DFT results

compound; symmetry; case; method; remark; result
Co/Si-terminated CoSi(100) with one Si atom 4.4 Å below the surface replaced by Sc; -; -; rev-vdW-DF2; -; "h_Sc above the clean-surface top atomic plane -4.33 Å; shift of Sc from its lattice site 0.07 Å; r(Sc–nearest Co) 2.46 Å; r(Sc–nearest Si) 2.73 Å; partial charge on Sc from Bader analysis 1.29 e; maximal displacement magnitude among host atoms 0.23 Å"
short-circuited Pd(111)/ZrO2(111)/Pd(111) capacitor with the film in the ferroelectric Pca2_1 phase; -; 6 cation planes thick, fcc Pd strained to fit the film, abrupt single-domain model, polarization counted from cubic fluorite; PBEsol with a finer k-mesh on r2SCAN+rVV10 geometries; the same calculation in HSE06 missed its lab check; "electron barrier height for polarization directed away from the interface 1.89 eV; electron injection barrier at the electrode to which the polarization points 1.75 eV; hole barrier height for polarization directed away from the interface 1.93 eV; p-type Schottky barrier with polarisation pointing towards the interface 2.07 eV"
o-hafnium oxide; Pca21; nearest-neighbor Y_Hf–La_Hf pair, charge -1, spin 1/2, about C1 symmetry, nucleus: Hf with 7 O at 2.04 to 2.25 Å, 4.07 Å from the atom with the most spin; PBEsol on HSE06 geometries; "this charge is never the stable one; the electron may be partly the host's own; the isotropic part lacks core polarization"; "¹⁷⁷Hf isotropic hyperfine parameter a_iso 8.96 MHz; axial part (A∥ − A_iso)/2 of the ¹⁷⁷Hf hyperfine tensor 4.90 MHz"
rutile (titanium dioxide); -; Pt_Ti center, charge -1, spin 1/2, about D2h symmetry, nucleus: O with 2 Ti at 1.91 to 1.95 Å and 1 Pt at 2.02 Å, 2.02 Å from the atom with the most spin, mean of 4 alike; hybrid DFT (HSE06); -; "¹⁷O HFC principal value Aii (lowest in magnitude) -12.4 MHz; ¹⁷O principal hyperfine coupling constant (middle by magnitude) -13.0 MHz; largest-magnitude principal value of the ¹⁷O hyperfine tensor -15.7 MHz; core contribution to the ¹⁷O Fermi contact term 0.05 MHz"
one adsorbed Pt atom on an Ru(10-10) substrate; -; -; transition-state theory on PBEsol; "the same calculation in r2SCAN+rVV10 missed its lab check on barriers; the prefactor is assumed, and may be tenfold off"; "single-path rate of place exchange between adatom and surface atom at 25 °C 1.8e-22 s⁻¹; single-path rate of place exchange between adatom and surface atom at 100 °C 1.7e-15 s⁻¹; single-path rate of place exchange between adatom and surface atom at 250 °C 1.4e-07 s⁻¹; single-path rate of place exchange between adatom and surface atom at 400 °C 0.0036 s⁻¹"
gas-phase proton-transfer reaction Ti(CH3)Cl3 + H2O2 → Ti(CH3)(OOH)Cl2 + HCl; -; -; transition-state theory with Eckart tunneling on ωB97M-V//ωB97X-D3(BJ); this method missed its lab check on rates; "log₁₀ of the rate coefficient in cm³ molecule⁻¹ s⁻¹ at 100 °C in the high-pressure limit -18.2; log₁₀ of the rate coefficient in cm³ molecule⁻¹ s⁻¹ at 200 °C in the high-pressure limit -17.4; log₁₀ of the rate coefficient in cm³ molecule⁻¹ s⁻¹ at 300 °C in the high-pressure limit -16.9; log₁₀ of the rate coefficient in cm³ molecule⁻¹ s⁻¹ at 400 °C in the high-pressure limit -16.5"
Al(CH3)2Cl adsorbed on Al-terminated θ-CuAl2(001) precovered with 2.2 Me-amd per nm²; -; 1.83 nm² cell, Me-amd: N,N'-dimethylacetamidinate; r2SCAN+rVV10//rev-vdW-DF2; "the same calculation in rev-vdW-DF2 missed its lab check on clean surfaces; the layer rearranges into a lower form than its reference; the clean surface's cell may differ in width"; adsorption energy difference from the bare surface (positive if weaker) -0.25 eV
gas-phase ligand exchange Cu(dmap)2 + AlH(CH3)2 → CuH(dmap) + Al(dmap)(CH3)2; -; dmap: 1-dimethylamino-2-propoxide; ωB97M-V//ωB97X-D3(BJ); not checked against measurements; relative enthalpy of the transition state at 298 K, doublet path, step 2/2, versus separated reactants -114.3 kJ mol⁻¹
cubic Y2O3; Ia-3; Sn on Y's site, on the Y site with 6 O neighbours at a mean 2.28 Å, net spin 0 μB at charge +1 and 1 μB at charge 0; DFT (r2SCAN); "one charge is never the lowest (negative U); from an extrapolated curve; such barriers missed their lab check, and real ones can be far lower"; "classical electron capture barrier at charge +1 from the configuration coordinate diagram 0.00 eV; Marcus-theory energy barrier to electron capture, initial charge +1 0.01 eV"
the aqueous oxidation of the Si-Ge bond of SiH2(GeH3)-GeH3 (a cluster model of SiGe) by HO2⁻; -; 6 further explicit waters, etchant at 1 mol/L, multistep oxidation; r2SCAN-D4/SMD//B3LYP-D4; "this method missed its lab check; the change with temperature is unreliable; ωB97M-V's barriers for Ge and SiGe are far above those from measured etch rates"; lg(k/s⁻¹) per bond from Eyring theory at 80 °C and c(etchant) = 1 mol/L 5.3
ScF3(100) at its sixfold site; -; ligand transfer F* + Hacac → acac* + HF, which hands acac to a top Sc atom (originally bonded to 6 F), 1.62 nm² cell; rev-vdW-DF2//r2SCAN+rVV10; not checked against measurements; "pre-reaction adsorption energy, negative for a bound state -1.62 eV; ΔE_rxn (separated reactants → separated products) -0.71 eV; energy of reaction from the isolated reactants to the adsorbed products, without desorption -0.96 eV; E_des(product) 0.25 eV"
β-silicon nitride; -; nearest-neighbor B_Si–Al_Si pair, charge -1, spin 1/2, about Cs symmetry, nucleus: Si with 4 N at 1.73 to 1.76 Å, 3.22 Å from the atom with the most spin, mean of 2 alike; PBEsol on HSE06 geometries; -; Voronoi atomic spin population ρ 0.002 electrons